Calculated properties

SrMgPt4Sn2 in R-3m, rhombohedral | SevenNet-l3i5 (machine-learned potential) (remark: without LO-TO splitting) | highest optical phonon frequency at Γ 287 cm^-1
ordered Sn1.5SiGe0.5N4 in Cm, monoclinic, at 5 gigapascals | DFT-r2SCAN (remark: without LO-TO splitting) | highest optical phonon frequency at Γ 916 cm^-1
ordered MoS0.5Se1.25Te0.25 in P3m1, trigonal | GFN1-xTB (tight binding) (remark: doubtful: it relaxed to a cell whose proportions differ from the given one's by over 8%; without LO-TO splitting) | highest optical phonon frequency at Γ 390 cm^-1
ordered Pb2MgSe2.5Te0.5 in P-3m1, trigonal | PET-OMat-S (machine-learned potential) (remark: without LO-TO splitting) | highest optical phonon frequency at Γ 247 cm^-1
USn in R-3m, rhombohedral | DFT-PBEsol (remark: without LO-TO splitting) | highest optical phonon frequency at Γ 151 cm^-1
SnGaBO4 in Pnma, orthorhombic | MACE-MPA-0 (machine-learned potential) (remark: without LO-TO splitting) | highest optical phonon frequency at Γ 1229 cm^-1
AgAu2Pb in Cmc21, orthorhombic | DFT-HSE06 (remark: without LO-TO splitting) | highest optical phonon frequency at Γ 139 cm^-1
HfZr2Cu in P4/mmm, tetragonal | DFT-PBEsol (remark: without LO-TO splitting) | highest optical phonon frequency at Γ 181 cm^-1
PdCoAu6 in I4/mmm, tetragonal | EAM (force field) (remark: without LO-TO splitting) | highest optical phonon frequency at Γ 173 cm^-1
Ba2CoLiN in P4/mmm | PET-OMat-S (machine-learned potential) (remark: without LO-TO splitting) | highest optical phonon frequency at Γ 701 cm^-1
GeZr3SnO10 in R3m, rhombohedral | MACE-MPA-0 (machine-learned potential) (remark: without LO-TO splitting) | highest optical phonon frequency at Γ 576 cm^-1
CoCu6 in R-3, rhombohedral | DFT-PBEsol (remark: without LO-TO splitting) | highest optical phonon frequency at Γ 255 cm^-1